{"compound": "L12 TaCo3", "space_group": "Pm-3m", "method": "PBE", "energy of formation [eV per atom]": -0.24}